Calculated properties

quaternary Heusler AlCoFeTi
functional: r²SCAN
shear modulus: 149 GPa
Young's modulus of elasticity: 361 GPa

Ga10ZnPdTi4 in #123
functional: r²SCAN
shear modulus: 66 GPa
Young's modulus of elasticity: 168 GPa

TiLi2S3 in #12
functional: r2SCAN+rVV10
shear modulus: 39 GPa
Young's modulus of elasticity: 96 GPa

MgSc3C2 in #194
functional: r²SCAN
shear modulus: 26 GPa
Young's modulus of elasticity: 70 GPa

Ga4Rh8Sc3Ca in #221
functional: r²SCAN
shear modulus: 76 GPa
Young's modulus of elasticity: 197 GPa

Ni4SmLa3 in #6
functional: r²SCAN
shear modulus: 13 GPa
Young's modulus of elasticity: 37 GPa

Ca8In2O11 in Cmcm
functional: r²SCAN
shear modulus: 62 GPa
Young's modulus of elasticity: 160 GPa

Co2NaAs2 in #139
functional: r²SCAN
shear modulus: 24 GPa
Young's modulus of elasticity: 64 GPa